Computed values

formula & system & functional & remark & result \\
\hline
t-HfO2 (101) slab in vacuum (P42/nmc, 3 cation layers) & planes indexed using lattice constants 3.6, 3.6, 5.2 Å, after adsorption of 4 H2O on each face of the 45 Å² cell & r2SCAN+rVV10 & not checked against measurements; it may have no barrier to the lower form; only metastable & mean bond length of OH bound to 3 cations (at the surface) 2.35 Å; mean Bader charge of OH bound to 3 cations (at the surface) -0.71 e; mean bond length of H2O bound to 1 cation (at the surface) 2.42 Å; mean Bader charge of H2O bound to 1 cation (at the surface) -0.02 e \\
a free-standing (110) film of 8 cation layers cut from monoclinic (P21/c) ZrO2 & with 3 HCl taken up on each face per 39 Å² cell & r2SCAN+rVV10 & not checked against measurements & mean bond length of OH bound to 3 cations (at the surface) 2.28 Å; mean Bader charge of OH bound to 3 cations (at the surface) -0.68 e; mean bond length of H2O bound to 1 cation (at the surface) 2.17 Å; mean Bader charge of H2O bound to 1 cation (at the surface) -0.01 e \\
t-Hf0.5Zr0.5O2 (101) slab in vacuum (P42/nmc, 3 cation layers) & indices in the a, b, c = 3.6, 3.6, 5.2 Å setting, Hf/Zr alternating plane by plane, after adsorption of 4 H2O per side per 45 Å² cell & r2SCAN+rVV10 & not checked against measurements; it may have no barrier to the lower form; sensitive to the arrangement of H; only metastable & mean bond length of OH bound to 3 cations (at the face with the higher vacuum level) 2.36 Å; mean Bader charge of OH bound to 3 cations (at the face with the higher vacuum level) -0.71 e; mean bond length of H2O bound to 1 cation (at the face with the higher vacuum level) 2.42 Å; mean Bader charge of H2O bound to 1 cation (at the face with the higher vacuum level) -0.02 e \\